Computed values

At the DFT-r2SCAN level, ScNiCu (Imma) shows a mean density of states in a window of roughly ±0.2 eV centred on EF of 0.569 states/eV per atom, a Drude plasma energy ħω_p averaged over directions of 4.058 eV and a mean ρ0 × λ over crystal directions of 12.51 10⁻¹⁶ Ω m². At the DFT (LDA) level, La2AsSe (P4/mmm) shows a mean density of states in a window of roughly ±0.2 eV centred on EF of 0.381 states/eV per atom and an average Fermi velocity of 6.678 10⁵ m/s. According to DFT-PBEsol, VSi2 (Fddd) (under biaxial strain of -1.5% in the (100) plane) has a mean density of states in a window of roughly ±0.2 eV centred on EF of 0.509 states/eV per atom, an elastic strain energy of 8.149 meV atom⁻¹ and an average in-plane stress (σxx + σyy)/2 (tensile > 0) of -7.224 GPa. According to DFT (LDA), Nb5Fe (P4/mmm) (under biaxial strain of +0.8% in the (001) plane) has a mean density of states in a window of roughly ±0.2 eV centred on EF of 0.959 states/eV per atom, a spin polarization near the Fermi level of 1.13 %, a largest single-site spin moment (m_max) of 0.583 μB, an elastic strain energy of 2.056 meV atom⁻¹ and an average in-plane stress (σxx + σyy)/2 (tensile > 0) of 2.479 GPa.